Simulation summary

* TiF4 (C2/c): r2SCAN+rVV10 E$_f$ -3.63 eV/atom [expt.: TiF4 (amorphous): formation enthalpy = -1649.3 kJ/mol (298 K)]
* hexagonal Ca1 Cu3 Mg2 (#194): r²SCAN E$_f$ -0.03 eV/atom
* monoclinic Ag1 Cl8 Na2 U1 (#10): r2SCAN+U E$_f$ -1.69 eV/atom
* monoclinic Ba1 F7 Ga1 Zn1 (#14): r²SCAN E$_f$ -3.25 eV/atom